{"formula": "Ni2TiO4", "sg": "Fd-3m, no. 227", "xc": "r2SCAN", "remark": "the magnetic order is undecided", "total magnetic moment per atom [Bohr magnetons per atom]": 0.57}
{"formula": "Ca5Ga2As6", "sg": "Pbam, no. 55", "xc": "r2SCAN", "bulk modulus B [GPa]": 54}
{"formula": "cryolite-type Na3TiF6", "xc": "r²SCAN+U", "mean atomic volume [A^3/atom]": 12.6}
{"formula": "Sc2Hg3In3", "sg": "Pmmm, no. 47", "xc": "r2SCAN", "G [GPa]": 32, "elastic modulus (E) [GPa]": 83}
{"formula": "CaLaN4", "sg": "I41/amd, no. 141", "xc": "r2SCAN", "mean atomic volume [A^3/atom]": 13.7}
{"formula": "zavaritskite (BiOF)", "sg": "P4/nmm, no. 129", "xc": "r²SCAN+rVV10", "bulk modulus B [GPa]": 108}
{"formula": "InAl2N3", "sg": "Cmc21", "xc": "HSE06", "calculated min. direct gap [eV]": 3.55, "calculated band gap in the presence of spin-orbit coupling [eV]": 3.55, "density ρ [g/cm3]": 4.94, "E_hull (compound itself excluded from the hull) [meV/atom]": 34}
{"formula": "La4AgTe3", "sg": "P2/c, no. 13", "xc": "r²SCAN+rVV10", "G [GPa]": 23, "elastic modulus (E) [GPa]": 61}
{"formula": "Er2Ni12As7", "sg": "P-6, no. 174", "xc": "r2SCAN", "E_f [eV/atom]": -0.56}
{"formula": "K2ZnTe2", "sg": "Ibam, no. 72", "case": "bands: hse06, direction: fastest, kelvin: 300, field: 100, length: 50, screening: 0.0204", "xc": "ensemble Monte Carlo (on r²SCAN's valleys corrected by HSE06, with an input set by hand)", "remark": "with an input chosen by hand", "maximum of the electron velocity–field curve [10⁷ cm/s]": 0.33, "electric field to reach 90% of the maximum electron drift velocity [kV/cm]": 64, "electron velocity roll-off from the peak field E_p to 2E_p [%]": 12, "v_drift (electrons, F = 100 kV/cm) [10⁷ cm/s]": 0.33, "average energy per electron in an electric field of 100 kV/cm [eV]": 0.108, "mean electron velocity over the first 50 nm of travel (E = 100 kV/cm) [10⁷ cm/s]": 0.35}
{"formula": "Cu8In", "sg": "P-31m, no. 162", "case": "spin-orbit: if heavy", "xc": "r2SCAN", "ρ(300 K) for 8 nm × 8 nm wire (r2SCAN, SOC-corrected where applicable) [micro-ohm cm]": 10.3}
{"formula": "Al3BN4", "sg": "Cm, no. 8", "xc": "DD-r²SCANH", "minimum direct energy gap less the fundamental gap with the dielectric-dependent hybrid DD-r²SCANH [eV]": 0.00}
{"formula": "HgBi2", "sg": "P-3m1, no. 164", "xc": "PBEsol", "density ρ [g/cm3]": 11.11, "E_hull (compound itself excluded from the hull) [meV/atom]": 45, "density of states at the Fermi energy [per eV per atom]": 0.38}
{"formula": "Cu3SiSe4 (001)", "sg": "I-42m, no. 121", "xc": "r2SCAN", "specific surface energy [J m⁻²]": 0.49}
{"formula": "cristobalite-like GeSe2 (112)", "sg": "I-42d, no. 122", "xc": "r²SCAN+rVV10", "specific surface energy [J m⁻²]": 0.50}
{"formula": "LaPdSbO6", "sg": "P312, no. 149", "xc": "r2SCAN", "mean atomic volume [A^3/atom]": 13.8}
{"formula": "SrSn3Te4", "sg": "P4/mmm, no. 123", "xc": "G0W0@r²SCAN", "calculated smallest direct gap from G₀W₀, neglecting the electron–hole interaction [eV]": 0.59}
{"formula": "Ga2S5", "sg": "C2/m", "case": "(20-1) surface", "xc": "r²SCAN+rVV10", "specific surface energy [J m⁻²]": 0.15}
{"formula": "Sr2ZnSbP", "sg": "P-6m2", "case": "(11-20) surface", "xc": "r2SCAN", "specific surface energy [J m⁻²]": 0.20}
{"formula": "Zn2SbI", "sg": "I-42d, no. 122", "xc": "r2SCAN", "bulk modulus B [GPa]": 32}
{"formula": "MnFe2Co3 (10-13)", "sg": "P-3m1, no. 164", "xc": "r2SCAN", "workfunction [eV]": 4.47}
{"formula": "CsLiBrCl", "sg": "Cmcm, no. 63", "xc": "r²SCAN+rVV10", "density ρ [g/cm3]": 3.43, "E_hull (compound itself excluded from the hull) [meV/atom]": 14, "cohesion energy [eV/atom]": 3.38}
{"formula": "Ni6ZnSn", "sg": "Fm-3m", "xc": "r2SCAN", "bulk modulus B [GPa]": 187}
{"formula": "hexagonal HfB2", "xc": "r²SCAN+rVV10, from the Fermi surface", "direction-averaged plasma frequency [eV]": 4.73}